First-principles data

[DFT-PBEsol] Ti2TaNbB8 (space group #47), under biaxial strain of +3% in the (100) plane: atomic volume = 9 Å^3/atom
[PET-OMat-S (machine-learned potential)] alpha-Ge3N4, under biaxial strain of +0.5% in the (0001) plane: atomic volume = 13 Å^3/atom